First-principles data

LaRhGa2Si (Imm2); r2SCAN meta-GGA; imaginary dielectric function ε<sub>2</sub> (interband only) at 0.5 eV 37; imaginary dielectric function ε<sub>2</sub> (interband only) at 0.75 eV 37; imaginary dielectric function ε<sub>2</sub> (interband only) at 1 eV 33; imaginary dielectric function ε<sub>2</sub> (interband only) at 1.25 eV 23; imaginary dielectric function ε<sub>2</sub> (interband only) at 1.5 eV 25; imaginary dielectric function ε<sub>2</sub> (interband only) at 2 eV 21
CaNi<sub>4</sub>GeP<sub>2</sub> (P4/mmm); r2SCAN meta-GGA; imaginary dielectric function ε<sub>2</sub> (interband only) at 3 eV 9.4; imaginary dielectric function ε<sub>2</sub> (interband only) at 5 eV 7.2
Y<sub>6</sub>P<sub>3</sub>TeS<sub>2</sub> (C2/m); r2SCAN meta-GGA; imaginary dielectric function ε<sub>2</sub> (interband only) at 0.5 eV 11; imaginary dielectric function ε<sub>2</sub> (interband only) at 0.75 eV 3.4; imaginary dielectric function ε<sub>2</sub> (interband only) at 1 eV 5.4; imaginary dielectric function ε<sub>2</sub> (interband only) at 1.25 eV 4.8; imaginary dielectric function ε<sub>2</sub> (interband only) at 1.5 eV 2.3; imaginary dielectric function ε<sub>2</sub> (interband only) at 2 eV 1.5
BaRhGa (P2<sub>1</sub>3); r2SCAN meta-GGA; imaginary dielectric function ε<sub>2</sub> (interband only) at 0.5 eV 85; imaginary dielectric function ε<sub>2</sub> (interband only) at 0.75 eV 26; imaginary dielectric function ε<sub>2</sub> (interband only) at 1 eV 19; imaginary dielectric function ε<sub>2</sub> (interband only) at 1.25 eV 20; imaginary dielectric function ε<sub>2</sub> (interband only) at 1.5 eV 19; imaginary dielectric function ε<sub>2</sub> (interband only) at 2 eV 19
NbPd<sub>9</sub>Au<sub>2</sub> (P4/mmm); r2SCAN meta-GGA; imaginary dielectric function ε<sub>2</sub> (interband only) at 0.5 eV 91; imaginary dielectric function ε<sub>2</sub> (interband only) at 0.75 eV 76; imaginary dielectric function ε<sub>2</sub> (interband only) at 1 eV 59; imaginary dielectric function ε<sub>2</sub> (interband only) at 1.25 eV 40; imaginary dielectric function ε<sub>2</sub> (interband only) at 1.5 eV 40; imaginary dielectric function ε<sub>2</sub> (interband only) at 2 eV 23
Mg<sub>2</sub>Rh<sub>6</sub>C (Fm-3m); r2SCAN meta-GGA; imaginary dielectric function ε<sub>2</sub> (interband only) at 3 eV 12; imaginary dielectric function ε<sub>2</sub> (interband only) at 5 eV 5.6
ScZr<sub>2</sub>Bi (Cmcm); r2SCAN meta-GGA; imaginary dielectric function ε<sub>2</sub> (interband only) at 3 eV 16; imaginary dielectric function ε<sub>2</sub> (interband only) at 5 eV 10
Sc4ZnIn3 (P4/mmm); r2SCAN meta-GGA; imaginary dielectric function ε<sub>2</sub> (interband only) at 0.5 eV 35; imaginary dielectric function ε<sub>2</sub> (interband only) at 0.75 eV 36; imaginary dielectric function ε<sub>2</sub> (interband only) at 1 eV 30; imaginary dielectric function ε<sub>2</sub> (interband only) at 1.25 eV 28; imaginary dielectric function ε<sub>2</sub> (interband only) at 1.5 eV 26; imaginary dielectric function ε<sub>2</sub> (interband only) at 2 eV 19